Computed values

rutile MgF2 (P42/mnm), vanadium (V, which isn't a vacancy) on Mg's site by DD-RSH-CAM => dNN(V–F) at q = +3 1.73 angstrom, vanadium displacement from the lattice site in the +3 charge state 0.00 angstrom, dNN(V–F) at q = +2 1.79 angstrom, vanadium displacement from the lattice site in the +2 charge state 0.00 angstrom, dNN(V–F) at q = +1 1.92 angstrom, vanadium displacement from the lattice site in the +1 charge state 0.00 angstrom